1. trigonal Al4In2P5Sb (P3m1), Cu_i^{0} defect, cell size N_atoms = 36: DFT (r2SCAN) (remark: doubtful) calculated HOMO-LUMO gap 0.058 eV, calculated largest energy gap near the Fermi level 0.237 eV
2. triclinic Sn2Si3GeSe12 (P1): DFT (r2SCAN) (remark: doubtful) direction-averaged hole mass m_h (harmonic mean) 1.000 m_0